Calculated properties

Compound  Space group  System  Theory  Result
Nb4SnC2S  P-6m2, hexagonal  neutral vacant tin site, 32-site supercell  optB88-vdW  DOS within ~0.4 eV of E_F 0.469 states/eV per atom
Ni6BSn2 (111)  Fm-3m, cubic  8.7-Å-thick slab  r2SCAN+rVV10  specific surface energy 1.6 J m⁻²